Simulation summary

Compound & Theory & Remark & Schottky barrier height for electrons [eV] & Schottky barrier height for holes [eV] \\
\hline
TiIr on GaN(10-10) & r2SCAN with HSE06 band edges & this method failed its lab check & 0.59 & 2.56 \\